Simulation summary

crystal & symmetry & functional & remark & density of electronic states g(E) within roughly 0.2 eV on either side of the Fermi level [states/eV per atom] & spin polarization around the Fermi energy [%] & largest single-site spin moment (m$_{max}$) [Bohr magnetons] \\
\hline
Fe2Al3 & P-3m1 & r2SCAN & not the ground state & 0.414 & -43.19 & 2.322 \\